formula  system  method  remark  log10 of the forward rate constant in s⁻¹ at 200 °C  log10 of the forward rate constant in s⁻¹ at 300 °C  log10 of the forward rate constant in s⁻¹ at 400 °C
the reaction Ir(MeCp)(cod)* → Ir(MeCp)* + cod* on Ir(111) precovered with 0.6 (MeCp) per nm²  1.61 nm² cell, cod: 1,5-cyclooctadiene  harmonic transition-state theory on RPBE//rev-vdW-DF2  DFT didn't follow the whole path; may be too fast, as any rise to the separated fragments isn't counted; the reactant is unbound in this method, so this means little  -12.6  -8.1  -4.9
the reaction HI* → H* + I* on Rh(111) precovered with 1.9 (MeCp) per nm²  1.57 nm² cell  harmonic transition-state theory on r2SCAN+rVV10//rev-vdW-DF2  the same calculation in rev-vdW-DF2 missed its lab check on clean surfaces' barriers; a bond is so stretched that an adsorbate may be little more than its pieces; includes a transfer of charge that depends on the cell, and is probably overstated; the saddle is mainly another motion than the bond's breaking; the slab's lower magnetic state isn't used  11.7  11.9  12.0